Ba3Bi2RuO9 [P-1]
functional: DFT-r2SCAN
mean onsite force constant of the barium atoms: 81 N/m
mean onsite force constant of the bismuth atoms: 255 N/m
mean onsite force constant of the ruthenium atoms: 455 N/m
mean onsite force constant of the oxygen atoms: 117 N/m

Hf$_2$TiN [Immm, no. 71]
functional: DFT-r2SCAN
mean onsite force constant of the hafnium atoms: 196 N/m
mean onsite force constant of the titanium atoms: 193 N/m
mean onsite force constant of the nitrogen atoms: 239 N/m

ordered Hg$_{0.5}$Zn$_{0.5}$Te [Pna2$_1$, no. 33]
functional: r²SCAN+rVV10
mean onsite force constant of the mercury atoms: 64 N/m
mean onsite force constant of the zinc atoms: 84 N/m
mean onsite force constant of the tellurium atoms: 114 N/m

Ba$_2$SeF$_2$ [I4/mmm, no. 139]
functional: r²SCAN+rVV10
mean onsite force constant of the barium atoms: 99 N/m
mean onsite force constant of the selenium atoms: 52 N/m
mean onsite force constant of the fluorine atoms: 67 N/m

CaFeSn(PO4)3 [R3c]
functional: r²SCAN+U
mean onsite force constant of the calcium atoms: 110 N/m
mean onsite force constant of the iron atoms: 265 N/m
mean onsite force constant of the tin atoms: 470 N/m
mean onsite force constant of the phosphorus atoms: 1016 N/m
mean onsite force constant of the oxygen atoms: 357 N/m

defect antifluorite Li$_6$CoO$_4$
functional: r²SCAN+U
mean onsite force constant of the lithium atoms: 92 N/m
mean onsite force constant of the cobalt atoms: 203 N/m
mean onsite force constant of the oxygen atoms: 164 N/m

WSeS [P$\bar{3}$m1, no. 164]
functional: r²SCAN+rVV10
mean onsite force constant of the tungsten atoms: 407 N/m
mean onsite force constant of the selenium atoms: 214 N/m
mean onsite force constant of the sulfur atoms: 217 N/m

AgCuPS$_4$ [I$\bar{4}$, no. 82]
functional: DFT-r2SCAN
mean onsite force constant of the silver atoms: 58 N/m
mean onsite force constant of the copper atoms: 84 N/m
mean onsite force constant of the phosphorus atoms: 319 N/m
mean onsite force constant of the sulfur atoms: 151 N/m

Ba$_3$TeO$_6$ [R$\bar{3}$, no. 148]
functional: DFT-r2SCAN
mean onsite force constant of the barium atoms: 109 N/m
mean onsite force constant of the tellurium atoms: 661 N/m
mean onsite force constant of the oxygen atoms: 162 N/m

Rb$_2$P$_3$ [Fmmm, no. 69]
functional: r²SCAN+rVV10
mean onsite force constant of the rubidium atoms: 31 N/m
mean onsite force constant of the phosphorus atoms: 159 N/m

inverse spinel NiMn$_2$O$_4$ [Imma, no. 74]
functional: r²SCAN+U
mean onsite force constant of the nickel atoms: 225 N/m
mean onsite force constant of the manganese atoms: 296 N/m
mean onsite force constant of the oxygen atoms: 201 N/m

β-TeO$_2$
functional: r²SCAN+rVV10
mean onsite force constant of the tellurium atoms: 395 N/m
mean onsite force constant of the oxygen atoms: 213 N/m